DFT results

Formula	Functional	Remark	Electronic energy change of the reaction, ΔE [eV]	Reaction free energy at 200 °C with each gas at 1 bar [eV]	Reaction free energy at 300 °C with each gas at 1 bar [eV]	Reaction free energy at 400 °C with each gas at 1 bar [eV]
the reaction RuO4(g) + 8/3 NH3(g) → Ru(s) + 4/3 N2(g) + 4 H2O(g)	rev-vdW-DF2	this method missed its lab check, putting depositions too far uphill	-4.16	-5.47	-5.72	-5.97